First-principles data

* aluminium nitride, Be(Al)-C(N) complex, charge +1, spin 1/2, about Cs symmetry, nucleus: Al with 4 N at 1.87 to 2.02 Å, 3.0 Å from the atom with the most spin, mean of 2 alike: HSE06 (remark: this charge is never the stable one; the isotropic part lacks core polarization) principal ²⁷Al hyperfine value (smallest in size) 27.2 MHz, principal ²⁷Al hyperfine value (middle in size) 27.9 MHz, principal ²⁷Al hyperfine value (largest in size) 38.9 MHz